Calculated properties

Q: What does r2SCAN+rVV10 give for a short-circuited Mo(110)/Hf0.5Zr0.5O2(001)/Mo(110) capacitor with a polar Pca2_1 film (8 cation planes thick, ordered alloy, bcc Mo strained to fit the film, abrupt single-domain model, polarization counted from cubic fluorite, with 1 O removed for each outermost cation at its top interface, polarized away from the top interface) (remark: the same calculation in HSE06 missed its lab check)?
A: The electron Schottky barrier height with polarization pointing away from the interface is 1.38 eV, the electron Schottky barrier height with polarization pointing toward the interface is 1.55 eV, the EF − EV at the interface that the polarisation points away from is 3.23 eV and the EF − EV at the interface that the polarisation points towards is 3.06 eV.

Task: estimate the LAK on r2SCAN geometries result for an O atom (bonded to 3 In at 2.07 to 2.13 Å) (the higher in coupling of 2 such) in amorphous In2O3 (defect-free, quenched sample 2) (remark: such values missed their lab check; a learned potential made the glass).
Answer: C_Q(¹⁷O) 5.30 MHz

Task: estimate the LAK on r2SCAN geometries result for ZnO (space group P63mc) with 2.08% In occupancy of the Zn sites (8.8×10²⁰ In atoms per cm³) (periodic array of neutral dopants, at the undoped r2SCAN lattice, no spin-orbit coupling) (remark: not checked against measurements).
Answer: root-mean-square matrix element for electron scattering by dopants, multiplied by the cell volume, at wavevector transfer 0.60 Å⁻¹ and 1.05 eV from the band edge 110 eV Å³

Q: What does r2SCAN-D4//ωB97X-D3(BJ) give for gaseous WF6 (name: tungsten hexafluoride) (remark: not checked against measurements)?
A: The IP_vert is 14.36 eV, the IP_ad is 13.74 eV, the vertical electron affinity is 2.10 eV, the adiabatic electron affinity (AEA) is 2.67 eV and the vertical electron detachment energy of the anion is 3.13 eV.

Q: What does r2SCAN+rVV10 give for GeH4(ads) on dehydrated amorphous SiO2, 1.4 free OH per 100 Å², strained Si exposed (coverage 0.69 per nm², intact) (remark: this method missed its lab check; one small patch, and a learned potential made the glass; the surface is metastable, as it has a lower form)?
A: The E_ads (negative for stable adsorption) is -0.31 eV.

Task: estimate the ωB97M-V//r2SCAN+rVV10 result for the reaction OH* + BuPO3H2 → O2P(OH)Bu* + H2O (BuPO3H2 = butylphosphonic acid) on amorphous HfO2 with 6.7 OH/nm² (1.19 nm² cell) (remark: not checked against measurements; one patch of a glass that a learned potential made).
Answer: ΔEr for forming the adsorbed products from the non-interacting reactants -2.25 eV, ΔE_rxn (separated reactants → separated products) -1.73 eV and desorption energy E_des of the gas-phase product 0.52 eV

Q: What does optB88-vdW//rev-vdW-DF2 give for the reaction Al(N(CH3)2)3* + TiI4* → Al(N(CH3)2)3I* + TiI3* on Al-terminated γ-TiAl(110) (remark: the same calculation in rev-vdW-DF2 missed its lab check; an adsorbed state has a lower form, perhaps behind a barrier; the program warned about an electronic state; close to its periodic image, so may depend on the cell's size; a lower minimum lies just before the saddle; the top lies below the separated reactants or products)?
A: The reaction barrier referenced to the separately adsorbed reactants is -0.55 eV.

Q: What does rev-vdW-DF2 give for SiN(CH3)2* dissociation to N(CH3)2* + Si* at the Si-terminated Mo5Si3(110) surface?
A: The length of the breaking N-Si bond in the transition state is 2.24 Å, the magnitude of the TS imaginary frequency with the slab atoms held fixed is 258 cm^-1, the Q_ads^TS (Bader, net) is -0.09 e and the ZPE correction to the forward barrier is -0.03 eV.